First-principles data

H20Si17O7F14 (space group P1, triclinic) by HSE => calculated bandgap energy 4.6 eV
Mg5GeSb2 (space group R-3m, rhombohedral) by HSE => calculated bandgap energy 0.6 eV
ZrO(C4O4) (space group P1, triclinic) by r²SCAN+rVV10 => calculated bandgap energy 2.5 eV
CaGeN2 (space group P212121) by r²SCAN => calculated bandgap energy 3.5 eV
LiAl7Si2N10 (space group P21, monoclinic) by DD-r²SCANH => calculated bandgap energy 6.5 eV
MgGe2Se2 (space group P-3m1, trigonal), start: r²SCAN by GW (G₀W₀@r²SCAN) => calculated bandgap energy 0.7 eV
Rb2BiCl3F2 (space group P21/m) by HSE => calculated bandgap energy 5.1 eV
KNbN2 (space group I-42d) by HSE => calculated bandgap energy 3.2 eV
Tl2BaBr4 (space group Pmmn, orthorhombic) by HSE => calculated bandgap energy 2.6 eV
WMoN4 (space group P-6m2, hexagonal) by r²SCAN => calculated bandgap energy 1.2 eV
CsCuTeO3 (space group P21/m, monoclinic) by r²SCAN => calculated bandgap energy 2.6 eV
RbZn4Sb3 (space group P4/mmm) by r²SCAN+rVV10 => calculated bandgap energy 0.0 eV
K2NiCl6 (space group Fm-3m), start: HSE06 by GW (G₀W₀@HSE06) => calculated bandgap energy 3.0 eV
Pb3O2(OH)2 (space group P-421c) by HSE => calculated bandgap energy 3.7 eV
double perovskite Ba2ScNbO6 by r²SCAN => calculated bandgap energy 3.2 eV
Sm3CuSnS7 (space group P63, hexagonal) by HSE (remark: 4f levels left out) => calculated bandgap energy 2.6 eV
tetragonal Na3SbS4 (space group P-421c) by HSE => calculated bandgap energy 3.1 eV
CsAgO2 (space group Cmcm, orthorhombic) by HSE => calculated bandgap energy 2.8 eV
Ba2NF (space group R-3m) by HSE => calculated bandgap energy 1.9 eV
TlNbS2 (space group P-6m2, hexagonal) by r²SCAN+rVV10 => calculated bandgap energy 0.0 eV
YBiO2Se (space group I4mm, tetragonal) by HSE => calculated bandgap energy 2.3 eV
Co3NbO6 (space group R3) by HSE => calculated bandgap energy 2.4 eV
Li6SnSi2O9 (space group Cmc21, orthorhombic) by r²SCAN => calculated bandgap energy 3.7 eV
GeSiAs2O7 (space group P1, triclinic) by HSE => calculated bandgap energy 5.5 eV
K2ZnCH6 (space group Pnma, orthorhombic) by HSE => calculated bandgap energy 5.3 eV
CdGa2Ge2Te2Br2 (space group P-3m1, trigonal) by G0W0 with spin-orbit coupling => calculated bandgap energy 1.6 eV
Cs3Mn2GeCl9 (space group P-3m1, trigonal) by HSE => calculated bandgap energy 3.8 eV
Cs2NaBi (space group F-43m) by HSE => calculated bandgap energy 0.8 eV
VGaAl2 (space group P4/nmm) by r²SCAN => calculated bandgap energy 0.0 eV
SnAsBr (space group P-3m1, trigonal) by DD-r²SCANH with spin-orbit coupling => calculated bandgap energy 1.6 eV
NaLiBa2F6 (space group Fm-3m, cubic) by DD-r²SCANH with spin-orbit coupling => calculated bandgap energy 11.3 eV
SrCa2O2(O2) (space group I4/mmm) by r²SCAN => calculated bandgap energy 3.2 eV